DFT results

MACE-MPA-0 (machine-learned potential) gives Ba3Ga4Ge2 (C2/m, No. 12) an atomic volume of 28 Å³ per atom.

DFT (r2SCAN) gives ordered Cd0.8Zn0.2S (R3m, No. 160) a calculated band gap of 1.6 eV.